Crystal & Symmetry & System & Functional & Remark & Calculated bandgap energy [eV] & experiment \\
\hline
AgCs$_{2}$F$_{4}$(1 0 0) surface & #139 & d$_{slab}$ = 11.1 Å & HSE & - & 0.00 & bulk AgCs2F4 (phase not stated): optical gap = 2.2 eV (charge-transfer absorption, optical absorption) \\
MgHfAs2 & R-3m & - & HSE & - & 0.00 & - \\
AgFeY$_{3}$(0 1 0) surface & #11 & d$_{slab}$ = 3.8 Å & HSE & - & 0.00 & - \\
Al$_{2}$CuNiLa(1 0 0) surface & #129 & d$_{slab}$ = 10.6 Å & HSE & - & 0.00 & - \\
OsThSi$_{3}$(1 0 0) surface & #107 & d$_{slab}$ = 6.3 Å & r²SCAN & - & 0.00 & - \\
TaPtAl & F-43m & (110) surface, 14.9 Å film & HSE & - & 0.00 & - \\
Ir$_{2}$WV & #74 & - & HISS & - & 0.00 & - \\
BaPdAlSi2 & I-4m2 & (100) surface, 6.4 Å film & HSE & - & 0.00 & - \\
MgHg3STe3 & Pm & - & r²SCAN & - & 0.00 & - \\
Au4Cu3 & I4/mmm & (100) surface, 4.4 Å film & r²SCAN & - & 0.00 & - \\
CuAg$_{2}$Co$_{2}$ & - & (001) thin film, ~11 Å thick, indexed on the ordered crystal's axes, outermost Ag replaced by Ru & HSE & - & 0.00 & - \\
Zn$_{2}$BeSTe$_{2}$(10$\bar{1}$0) surface & #186 & d$_{slab}$ = 6.9 Å & HSE12+SOC & - & 2.66 & - \\
In2AlAs2Sb & I-4m2 & (100) surface, 4.3 Å film & HISS+SOC & - & 1.92 & - \\
Au$_{4}$PtY$_{5}$(1 0 1) surface & #123 & d$_{slab}$ = 6.9 Å & r²SCAN & - & 0.00 & - \\
LaAuS2 & Pmma & (001) surface, 5.8 Å film & HSE & - & 1.85 & - \\
CdZnS2 & - & (110) film, about 10 Å thick ({21-30} on the underlying hexagonal axes), with Se for the outermost S & GGA-PBEsol & - & 1.50 & - \\
NiPtGe$_{2}$(0 1 0) surface & #11 & d$_{slab}$ = 9.0 Å & HSE & - & 0.00 & - \\
Cs2Rb2Ag3AuS2Se2 & P1 & - & HSE & doubtful: the cells may differ in a second way, such as a distortion that only some of them made, so their differences needn't come from the stated change & 2.71 & - \\
GaHg$_{2}$CuTe$_{3}$S & #8 & - & HSE & - & 0.54 & - \\
CuAsTe$_{3}$ & #36 & - & HSE & - & 0.30 & - \\
Al$_{2}$BaPo$_{4}$ & #97 & - & r2SCANh & - & 1.82 & - \\
Al$_{6}$CuNiPt$_{2}$(0 1 0) surface & #8 & d$_{slab}$ = 8.3 Å & HSE & - & 0.00 & - \\
Cd$_{2}$MgSe$_{2}$Te(11$\bar{2}$0) surface & #156 & d$_{slab}$ = 4.4 Å & HSE & - & 3.15 & - \\
Ag8Ge & C2/m & - & HSE & - & 0.00 & - \\